## α-quartz SiO2 (P3221), Hf on Si's site next to interstitial Cu, charge +2, spin 1/2, about C1 symmetry, nucleus: Cu with 4 O at 1.89 to 2.24 Å, part of the defect and with the most spin
PBEsol on HSE06 geometries results
remark: transition-metal guests' couplings missed their lab check; the orbital term is left out, and may be large
axial hyperfine parameter b of copper-63 (A∥ = a_iso + 2b): 204 MHz